BiSnSbTe4, 2D sheet, bilayer, parallel stacking, Te above subsurface Te | rVV10 (remark: doubtful) | ionization potential (IP) 5.07 eV
InTe, 2D sheet, bilayer, one layer rotated by 180°, Te directly above In | RPBE+D3(BJ) | ionization potential (IP) 5.01 eV
BiSbSe3, 2D sheet, bilayer, parallel stacking, Se over Sb | rev-vdW-DF2 (remark: doubtful) | ionization potential (IP) 5.62 eV
Cd2AsI, 2D sheet, bilayer, parallel stacking, I over As | PBE+D3(BJ) (remark: doubtful) | ionization potential (IP) 4.06 eV
ZrSSe, 2D sheet, bilayer, parallel stacking, Se over Zr | DFT (r2SCAN) (remark: doubtful) | ionization potential (IP) 5.90 eV
WSeTe, 2D sheet, parallel-stacked bilayer with Se in the hollow position | DFT (LDA) (remark: doubtful) | ionization potential (IP) 4.12 eV
GaInS2, 2D sheet, bilayer, 180° twist, S above a hollow site | PBE+D3(BJ) (remark: doubtful) | ionization potential (IP) 5.67 eV
WS2, sheet, two layers, turned 180°, S over a hollow | DFT (PBEsol) | ionization potential (IP) 5.34 eV
PtS2, 2D sheet, 2L, parallel orientation, S eclipsing S | r2SCAN+D3(BJ)+SOC | ionization potential (IP) 6.37 eV
SnS2, 2D sheet | HSE06+D3(BJ) | ionization potential (IP) 7.35 eV
InSe, 2D sheet, parallel-stacked bilayer with Se in the hollow position | optB86b-vdW | ionization potential (IP) 5.79 eV
SnSb2Te4, sheet, two layers, parallel, Te over a deeper Te | DFT (LDA) | ionization potential (IP) 4.96 eV
WSSe, sheet, two layers, parallel, Se over W | r2SCAN+rVV10 (remark: doubtful) | ionization potential (IP) 5.90 eV
MoSTe, 2D sheet | hybrid DFT (HSE06) (remark: doubtful) | ionization potential (IP) 4.84 eV
WTe2, 2D sheet | rev-vdW-DF2 | ionization potential (IP) 4.95 eV
GaS, 2D sheet, parallel-stacked bilayer with S in the hollow position | PBE+D3 | ionization potential (IP) 5.75 eV
BiSbSe2Te, 2D sheet, 2L, parallel orientation, Se eclipsing Se | rVV10 | ionization potential (IP) 5.62 eV
PtSSe, 2D sheet, bilayer, one layer rotated by 180°, Se directly above Pt | PBE+D3(BJ) (remark: doubtful) | ionization potential (IP) 5.99 eV
CdCl2, 2D sheet | r2SCAN+D3(BJ) | ionization potential (IP) 8.36 eV
MoTe2, 2D sheet, bilayer, 180° twist, Te above a hollow site | hybrid DFT (HSE06) | ionization potential (IP) 5.22 eV
WO2, 2D sheet, two monolayers stacked with a 180° twist, oxygen above oxygen | rev-vdW-DF2 | ionization potential (IP) 6.52 eV
WSe2, 2D sheet, parallel-stacked bilayer with Se in the hollow position | HSE06@PBE | ionization potential (IP) 5.18 eV
BiSbTe3, 2D sheet, bilayer, 180° twist, Te above subsurface Te | PBE+D3 (remark: doubtful) | ionization potential (IP) 4.86 eV
GaTe, sheet | DFT (LDA) | ionization potential (IP) 5.55 eV